Simulation summary

Crystal, System, Functional, Lattice constant a [Å], Lattice constant c [Å], Mean distance from the doped site to its 11 nearest neighbours [Å], Change in volume per atom [%]
δ-Pd2Al3, "palladium-site germanium, 3.57% Ge substitution", r2SCAN, 4.224, 5.167, 2.771, 0.450